DFT results

Formula	Case	Theory	Remark	Result
a-GaZnO (Ga:Zn = 1:5)	O atom (bonded to 4 Zn; 3.17 Å from the defect) at an O vacancy (charge 0; the missing O was bonded to 1 Ga and 3 Zn; nearest metals Ga at 1.4 Å, Zn at 1.7 Å, Zn at 2.0 Å, Zn at 2.3 Å and Zn at 3.4 Å)	HSE06 on r²SCAN geometries	such values missed their lab check; a learned potential made the glass	oxygen-17 quadrupolar coupling C_Q 2.47 MHz
In at a Σ = 13 (431)[-111] symmetric tilt GB in face-centred cubic Cu	substituting for Cu 1.3 Å from the boundary plane, one solute atom per 0.98 nm²	r²SCAN	this method missed its lab check	solute binding energy relative to a substitutional site in bulk Cu, negative if bound -0.47 eV